MgLaSiB3 (P4/mmm) / DFT (r2SCAN) / density: 4.18 g/cc / decomposition energy (negative if stable): 18 meV/atom / E_coh: 5.38 eV/atom / DOS at EF: 0.18 per eV per atom
Ag3ICl4 (C2/m) / r²SCAN+D4 / density: 5.12 g/cc / decomposition energy (negative if stable): 21 meV/atom
GaCuCaBa (Amm2) / DFT (r2SCAN) / density: 4.24 g/cc / decomposition energy (negative if stable): 88 meV/atom / E_coh: 2.94 eV/atom / DOS at EF: 0.80 per eV per atom
PbSr2O3 (C2) / r²SCAN+rVV10 / density: 6.86 g/cc / decomposition energy (negative if stable): 20 meV/atom / E_coh: 5.02 eV/atom
CeKIO6 (P312) / DFT (r2SCAN) / density: 4.22 g/cc / decomposition energy (negative if stable): 114 meV/atom / E_coh: 4.25 eV/atom
double perovskite UMgBa2O6 / DFT (r2SCAN) / density: 7.12 g/cc / decomposition energy (negative if stable): -18 meV/atom / E_coh: 6.14 eV/atom
BeSiN2 (Pmc21) / DFT (r2SCAN) / density: 3.26 g/cc / decomposition energy (negative if stable): -139 meV/atom / E_coh: 5.91 eV/atom; vs lab value: BeSiN2 (wurtzite, P63mc): density 3.12 g/cm³ (pycnometric)
PdPt3 (P63/mmc) / DFT (r2SCAN) / density: 18.82 g/cc / decomposition energy (negative if stable): 61 meV/atom / E_coh: 5.25 eV/atom / DOS at EF: 1.74 per eV per atom
B3AsSe6 (Pa-3) / DFT (r2SCAN) / density: 3.31 g/cc / decomposition energy (negative if stable): 9 meV/atom / E_coh: 3.85 eV/atom
ScAl3O3N2 (R3m) / DFT (r2SCAN) / density: 3.58 g/cc / E_coh: 6.32 eV/atom
IrTi2H2 (I4/mmm) / DFT (r2SCAN) / density: 9.45 g/cc / decomposition energy (negative if stable): 0 meV/atom / E_coh: 4.94 eV/atom / DOS at EF: 0.46 per eV per atom
A-type La2O3 / DFT (r2SCAN) / density: 6.58 g/cc / decomposition energy (negative if stable): -448 meV/atom / E_coh: 6.96 eV/atom; vs lab value: density 6.51 g/cm³ (hexagonal, X-ray), cohesive energy 7.04 eV per atom